According to DFT (r2SCAN), Np2PH2Te [P-3m1] has a net spin moment of 0.00 μB/atom.
According to r2SCAN+U, Zn2CrWO6 [P21/c] has a net spin moment of 0.40 μB/atom.
At the DFT (r2SCAN) level, Mg3ZrCo8 [R3m] shows a net spin moment of 0.99 μB/atom.
At the DFT (r2SCAN) level, Sc3Zr [P63/mmc] shows a net spin moment of 0.43 μB/atom.
At the DFT (r2SCAN) level, Ni3RhCu [P21/m] shows a net spin moment of 0.60 μB/atom.
According to DFT (r2SCAN), La3ScMg4 [P4/mmm] has a net spin moment of 0.07 μB/atom.
According to r2SCAN+rVV10, Pu3SeBr7 [P3m1] has a net spin moment of 1.36 μB/atom.
At the r2SCAN+rVV10 level, Ba6AuN3 [P21/m] shows a net spin moment of 0.04 μB/atom.